Simulation summary

Task: estimate the MS1 result for Ca₂Au₃ (space group P3̄m1) (using the Ca₂Cu₃ cell parameters).
Answer: density of states within about 0.2 eV of the Fermi level 0.405 states/eV per atom

Task: estimate the r2SCAN+SOC result for LuAl (space group Pm3̄m) (+1.6% strain along [001], no Poisson relaxation).
Answer: density of states within about 0.2 eV of the Fermi level 0.380 states/eV per atom, mean Fermi velocity 6.874 10⁵ m/s, energy relative to the unstrained cell 1.402 meV/atom and uniaxial stress, positive in tension 1.316 GPa

Task: estimate the HSE06 result for La₃Ag (space group P4/mmm) (using the La₃Cu cell parameters).
Answer: density of states within about 0.2 eV of the Fermi level 1.141 states/eV per atom and mean Fermi velocity 3.217 10⁵ m/s

Task: estimate the WC result for SnGe2Pb2 (space group Cm).
Answer: density of states within about 0.2 eV of the Fermi level 0.173 states/eV per atom